Q: What does DFT-r2SCAN give for cubic SrTiO₃ (Pm-3m) with Sn/(Sn+Ti) = 3.7% (6.2×10²⁰ cm⁻³) (periodic array of neutral dopants, at the undoped r2SCAN lattice, no spin-orbit coupling) (remark: not checked against measurements; forms that distort the whole host were lower)?
A: The valence-band shift ΔEv relative to the undoped crystal, aligned at the host cores is -0.015 eV, the fraction of spectral weight preserved at the valence band edge is 100 %, the atom-projected weight of Sn at the valence band edge EV is 0.0 %, the EC(doped) − EC(undoped) with the host cores aligned is 0.027 eV, the band-unfolding weight of the CBM state is 82 % and the proportion of the CBM wavefunction residing on Sn is 0.0 %.

Q: What does HSE06 on r²SCAN geometries give for Zn₂SnO₄ (P₄₁₂₂) with Si replacing 6.25% of the Zn atoms, i.e. 1.5×10²¹ Si atoms per cm³ (periodic array of neutral dopants, site beside 4 O, at the undoped r2SCAN lattice, site symmetry 2, no spin-orbit coupling) (remark: not checked against measurements; another form is close in energy, and other methods may prefer it)?
A: The valence-band shift ΔEv relative to the undoped crystal, aligned at the host cores is -0.052 eV, the fraction of spectral weight preserved at the valence band edge is 82 %, the atom-projected weight of Si at the valence band edge EV is 0.0 %, the EC(doped) − EC(undoped) with the host cores aligned is -0.457 eV, the band-unfolding weight of the CBM state is 96 % and the proportion of the CBM wavefunction residing on Si is 1.5 %.